Simulation summary

DD-PBE0 on HSE06 geometries predicts that vanadium (V, which isn't a vacancy) on Al's site in wurtzite AlN in P63mc (charge +1, spin 1/2, about Cs symmetry, nucleus: N with 1 V at 1.91 Å and 3 Al at 1.92 to 1.93 Å, 1.91 Å from the atom with the most spin, mean of 3 alike) (remark: sensitive to the k-mesh) has an isotropic ¹⁴N hyperfine coupling a of -3.73 MHz, an axial ¹⁴N hyperfine coupling b (A∥ = a + 2b) of 1.58 MHz, a quadrupole coupling eQVzz/h of ¹⁴N of -0.44 MHz and a net spin on the atom (in its Voronoi cell) of 0.004 electrons.